{"formula": "CuInF5", "sg": "C2/c", "xc": "DFT (r2SCAN)", "vibrational free energy (50 K) [meV/atom]": 49, "vibrational free energy (100 K) [meV/atom]": 46, "vibrational free energy (200 K) [meV/atom]": 32, "vibrational free energy (298 K) [meV/atom]": 9, "vibrational free energy (600 K) [meV/atom]": -100, "vibrational free energy (1000 K) [meV/atom]": -302}